diamond cubic Si [Fd-3m], Nb on Si's site, net spin 0 μB at charge +1 and 1 μB at charge 0 / HSE06 hybrid DFT (remark: such values missed their lab check) / relaxation energy (charge +1, from the geometry of charge 0) 0.35 eV / relaxation energy (charge 0, from the geometry of charge +1) 0.31 eV